Within r2SCAN, Ti3TaC2N2 (R-3m) is found to have a lattice parameter a of 3.056 Å and a length of lattice vector c of 29.90 Å. Within r2SCAN, Rh3Si (I4/mcm) is found to have a lattice parameter a of 5.178 Å, a length of lattice vector c of 7.955 Å, a crystal density of 10.49 g/cm³, a mean distance to the closest neighbouring atom of 2.450 Å and a shortest nearest-neighbor distance of 2.403 Å. Within r2SCAN, TaMoN (Cm) is found to have a lattice parameter a of 5.080 Å, a cell length b of 2.934 Å, a length of lattice vector c of 5.366 Å, a crystal density of 12.73 g/cm³, a mean distance to the closest neighbouring atom of 2.154 Å and a β (conventional cell) of 108.3 degrees. Within r2SCAN, Ga2CuPt4La (R-3m) is found to have a lattice parameter a of 4.253 Å, a length of lattice vector c of 26.72 Å, a crystal density of 13.36 g/cm³, a mean distance to the closest neighbouring atom of 2.624 Å and a shortest nearest-neighbor distance of 2.524 Å. Cr substituting for Mn in MnBiAsO5 (P-1) (1 in 4) was studied in r2SCAN, where its lattice parameter a equals 5.331 Å, its cell length b equals 6.999 Å, its length of lattice vector c equals 6.905 Å, its doped-site bond distance d_avg, averaged over the 6 nearest neighbours equals 2.150 Å and its ΔV_atom/V_atom equals 0.214 %. Na2CsAs (Pmmn) was studied in r2SCAN, where its lattice parameter a equals 5.093 Å, its cell length b equals 7.127 Å and its length of lattice vector c equals 7.489 Å. Within r2SCAN, Pb substituting for Ga in BaGaTaO5 (C2/c) (1 in 4) is found to have a lattice parameter a of 7.131 Å, a cell length b of 9.602 Å, a length of lattice vector c of 7.643 Å, a doped-site bond distance d_avg, averaged over the 4 nearest neighbours of 2.177 Å and a ΔV_atom/V_atom of 3.598 %. In the lab, ZrCs2Cl6 (Fm-3m) shows a = 10.407 Å (cubic). Within r2SCAN, vacancy-ordered double perovskite ZrCs2Cl6 is found to have a lattice parameter a of 10.48 Å. In experiments on NbB2 (P6/mmm), a = 3.11, c = 3.27 Å (C32 (AlB2 type)). Within PBEsol, AlB2-type NbB2 (P6/mmm) is found to have a lattice parameter a of 3.094 Å and a length of lattice vector c of 3.293 Å. Ni9TiSc2 (P4/mmm) was studied in r2SCAN, where its lattice parameter a equals 3.633 Å and its length of lattice vector c equals 10.93 Å. Within PBEsol, a (100)-oriented film of In2Pd4Ca (roughly 12 angstroms thick, using the ordered phase's crystallographic axes) is found to have a lattice parameter a of 4.320 Å, a cell length b of 7.820 Å, a mean distance to the closest neighbouring atom of 2.658 Å and a geometric thickness (center to center of the outermost atoms) of 10.16 Å. Within r2SCAN, TiMoSi (Pnma) is found to have a lattice parameter a of 6.729 Å, a cell length b of 3.349 Å and a length of lattice vector c of 8.055 Å.